First-principles data

the free ion's multiplets run on InSm3C (Pm-3m) finished: free f ion's effective moment at 300 K = 1.6 μB
r2SCAN+U run on KSrCrF6 (I-4) finished: volume = 14.4 Å³ per atom
PBE run on HgSrO2 (P6_3/mmc) finished: density = 6.36 g/cm³, cohesive energy = 3.72 eV/atom
rev-vdW-DF2 run on CdTlO2Cl (P-3m1) finished: net magnetic moment = 0.00 μB per atom
r2SCAN+rVV10 run on Cu2YNaO4 (P2_1/m) finished: shear modulus = 48 GPa, Young's modulus = 124 GPa
optB86b-vdW run on Au4HgPbS4 (C2) finished: density = 9.41 g/cm³, energy above competing phases = 50 meV/atom
r2SCAN run on β-LiAsSe2 finished: net magnetic moment = 0.00 μB per atom
PBE run on T2-Al2MgC2 finished: formation energy = -0.06 eV per atom
r2SCAN run on BaSiB2O6 (R-3) finished: density = 4.26 g/cm³, energy above competing phases = 102 meV/atom, cohesive energy = 6.49 eV/atom
r2SCAN run on NaBaAl2Si2 (P-3m1) finished: net magnetic moment = 0.00 μB per atom
PBE force theorem run on IrRuFe (Amm2), transition: Néel finished: Curie-Weiss temperature by the force theorem = -184 K, magnon bandwidth by the force theorem = 207 meV, magnon speed by the force theorem = 48.8 km/s
PBE run on Au3Cs4Cl (Im-3m) finished: net magnetic moment = 0.00 μB per atom